First-principles data

V₆WO₁₂ (space group R3̄), neutral oxygen self-interstitial (Oᵢ), 38-atom cell | HISS | total magnetic moment per cell: 22 μB | largest local magnetic moment (spin contribution): 1.670 μB
CuIr₃In₈ (space group Pm3̄m) | DFT (PBEsol) (remark: doubtful) | VRH shear modulus G: 31.85 GPa | VRH Young's modulus: 86.86 GPa | Poisson's ratio (Voigt–Reuss–Hill average): 0.364 | longitudinal wave speed cL in a polycrystal: 3.796 km s⁻¹ | S-wave velocity of the polycrystalline material: 1.757 km s⁻¹ | θD from elastic constants: 213.9 K
Pb₄SnSSe₄(010) (space group C2/m), 4.3 Å film | HISS | ionisation energy: 5.23 eV
HfPdCuSi₂(100) (space group I4̄m2), 3.8 Å film | DFT (PBEsol) | near-Fermi-level density of states (DOS, window half-width ≈ 0.2 eV): 0.565 states/eV per atom
Cu₂ZnGeSTe₃ (space group Cm), mercury-for-zinc substitution (HgZn), 1 in 4 | HSE12s | near-Fermi-level density of states (DOS, window half-width ≈ 0.4 eV): 0.019 states/eV per atom
Ga₅AlSb₆ (space group Pm), neutral gallium on the antimony site (GaSb) (site 3 of 6), 24-atom cell, from the pure elements | optB88-vdW (remark: doubtful: it includes the strain energy of another functional's geometry) | formation energy: 1.04 eV
HfRh₂Al₅(100) (space group I4/mmm), 8.1 Å film | DFT (r2SCAN) | work function Φ: 4.58 eV
ordered La₂Cu₄As₂.₅P₀.₅ (space group C2) | DFT (r2SCAN) (remark: doubtful: the cells may differ in a second way, such as a distortion that only some of them made, so their differences needn't come from the stated change) | E_form: -0.69 eV/atom
TaNbGe (space group Pnma) | DFT (PBEsol) (remark: without LO-TO splitting) | maximum zone-center phonon frequency (no LO-TO splitting): 303 cm^-1
Be₁₇Ta₂ (space group R3̄m) | HISS | near-Fermi-level density of states (DOS, window half-width ≈ 0.4 eV): 0.140 states/eV per atom
ordered Zr₀.₅Ti₀.₅N (space group P4mm), neutral nitrogen vacancy (VN) (site 4 of 6), 48-atom cell, from the pure elements | DFT (PBEsol) | formation energy: 3.38 eV
Pb₇S₂Se₃Te₂ (space group P1̄), bromine-for-selenium substitution (BrSe) (site 1 of 2), 1 in 6 | hybrid DFT (HSE06) | ΔE_sub: 0.19 eV
Ti₂Ni₃Cu(112̄0) (space group P3̄m1), 8.3 Å film | r2SCAN+rVV10 | work function Φ: 4.33 eV
Tl₂PdCl₃Br (space group Amm2) | hybrid DFT (HSE06) (remark: doubtful) | calculated largest gap near EF: 1.968 eV
AgSbO₃ (space group C2/m), arsenic-for-antimony substitution (AsSb), 1 in 6 | hybrid DFT (HSE06) | calculated largest gap near EF: 1.925 eV | calculated highest occupied to lowest unoccupied eigenvalue gap: 1.925 eV [measured: undoped AgSbO3 (phase not stated): band gap 2.3 eV]
Y₈IrZn₂ (space group C2/m) | HSE12s | near-Fermi-level density of states (DOS, window half-width ≈ 0.4 eV): 0.652 states/eV per atom
Hf₂Zr₅TaON₇ (space group P1), close pair | hybrid DFT (HSE06) (remark: doubtful: it includes the strain energy of another functional's geometry) | pair binding energy (negative = bound): 0.339 eV
Y₃ZnGa₂ (space group P3̄m1) | DFT-LDA | near-Fermi-level density of states (DOS, window half-width ≈ 0.4 eV): 0.603 states/eV per atom
Ca₅LaN₄(010) (space group C2/m), 3.6 Å film | hybrid DFT (HSE06) | near-Fermi-level density of states (DOS, window half-width ≈ 0.2 eV): 0.219 states/eV per atom
IrN₂ (space group P2₁/c), phosphorus-for-nitrogen substitution (PN) (site 1 of 2), 1 in 32 | DFT (r2SCAN) | lattice parameter along the a axis: 4.865 angstrom | cell parameter along the b axis: 4.933 angstrom | c lattice constant: 4.910 angstrom | mean shortest interatomic distance from the doping site: 1.625 angstrom | volume change per atom: 1.993 %
NiPd₂Sn₄ (space group P1) | DFT (PBEsol) | average volume per atom: 19.3 Å^3/atom
In₂Al₆As₆BiSb (space group Cm) | hybrid DFT (HSE06) | ρ_calc: 4.670 g cm⁻³ | average nearest-neighbour interatomic distance: 2.516 angstrom | lattice parameter along the a axis: 28.48 angstrom | cell parameter along the b axis: 4.181 angstrom | c lattice constant: 7.234 angstrom | conventional unit cell angle β: 104.7 °
ordered Hf₀.₂Ti₀.₈C (space group R3̄m), neutral titanium vacancy (VTi) (site 2 of 2), 40-atom cell | GAM | near-Fermi-level density of states (DOS, window half-width ≈ 0.4 eV): 0.272 states/eV per atom
Nb₃MoRu₂ (space group Cmmm) | DFT (PBEsol) | average volume per atom: 15.7 Å^3/atom